Calculated properties

* amorphous HfO2 with 6.7 F per nm², Mo(CO)6 adsorbed, 1.19 nm² cell, gas at 10 Pa: transition-state theory on r2SCAN+rVV10 (remark: not checked against measurements; includes a rearrangement of the surface; one patch of a glass that a learned potential made; the slab has a lower form) log10 of the equilibrium fractional coverage by the intact molecule, ignoring reactions (250 °C) -5.1
* amorphous SiO2 with 4.1 OH per nm², reaction O-H* + Ru(acac)2(CO)2 → O-Ru(acac)(CO)2* + Hacac (Ru(acac)2(CO)2 = bis(acetylacetonato)dicarbonylruthenium) at a full inhibitor layer of (dimethylamino)trimethylsilane (bound by SiMe3(NMe2) + H* → SiC3H9* + C2H7N; 2.8 per nm²), less one molecule per cell,, 1.45 nm² cell, gas at 10 Pa: transition-state theory on HSE06-D3(BJ)//r2SCAN+rVV10 (remark: not checked against measurements; from a constrained structure, not a true saddle; one patch of a glass that a learned potential made; the slab has a lower form; the top may be a constrained point on the way into the layer; with estimated vibrations) log10 of the reverse rate constant in s⁻¹ (250 °C) 11.1, log10 of the reaction probability per collision (250 °C) -11.1
* bare Cu(111), reaction [C4H9S]* + Ru(dmpd)2 → dmpd* + [C4H9S]Ru(dmpd) (Ru(dmpd)2 = bis(2,4-dimethylpentadienyl)ruthenium) at a full inhibitor layer of butanethiol (bound by BuSH → C4H9S* + ½ H2; 6.1 per nm²), 1.48 nm² cell, gas at 10 Pa: transition-state theory on optB88-vdW//r2SCAN+rVV10 (remark: not checked against measurements; a surface atom is drawn up, over an unknown barrier; an inhibitor lifts off the surface, over an unknown barrier; from a constrained structure, not a true saddle; includes a rearrangement of the surface; the final products' energy is unknown; with estimated vibrations) log10 of the net rate per site in s⁻¹, ignoring competing reactions (150 °C) -30.2, log10 of the net rate per site in s⁻¹, ignoring competing reactions (250 °C) -24.6, log10 of the net rate per site in s⁻¹, ignoring competing reactions (350 °C) -20.7
* TiN(111), with a full layer of O in the places of the next N, and H on one O in three, carrying the product of O-H* + RuCpEt(CO)2 → O-RuEt(CO)2* + CpH, reaction RuEt(CO)2* + H2 → RuH(CO)2* + C2H6, 0.93 nm² supercell: r2SCAN+rVV10 (remark: the precursor's own reaction is doubtful) length of the new Ru-H bond in the product 1.67 Å